Computed values

Q: What does r2SCAN+rVV10 give for Pt<sub>2</sub>SnVSe<sub>6</sub> (P2<sub>1</sub>/m) (remark: the magnetic order is undecided)?
A: The magnetic moment per atom is 0.00 Bohr magnetons per atom.

Task: estimate the r²SCAN result for PtSiSb2 (P21/c).
Answer: magnetic moment per atom 0.00 Bohr magnetons per atom

Task: estimate the r²SCAN result for Nb8C (P21/m).
Answer: magnetic moment per atom 0.00 Bohr magnetons per atom

Q: What does r²SCAN give for Mg<sub>2</sub>VO<sub>4</sub> (Imma)?
A: The magnetic moment per atom is 0.00 Bohr magnetons per atom.

Task: estimate the r²SCAN result for Tm<sub>3</sub>Fe<sub>4</sub>Ge<sub>4</sub> (Immm) (remark: 4f moments left out).
Answer: magnetic moment per atom 0.00 Bohr magnetons per atom

Q: What does r²SCAN give for MnFe2Pd (P4/mmm)?
A: The magnetic moment per atom is 1.43 Bohr magnetons per atom.

Task: estimate the r²SCAN result for MnP-type PtGe (Pnma).
Answer: magnetic moment per atom 0.00 Bohr magnetons per atom

Q: What does r2SCAN+U give for Li<sub>2</sub>NiGeO<sub>4</sub> (Imma)?
A: The magnetic moment per atom is 0.00 Bohr magnetons per atom.